Calculations on Cu₅InO₄ (space group P2₁/c, monoclinic) with r2SCAN yield a net moment of 0.00 μB per atom.
With r²SCAN+U, we obtain for CuCd₄O₅ (space group P2₁/c, monoclinic) a shear modulus of 51 GPa and a Young's modulus of 137 GPa.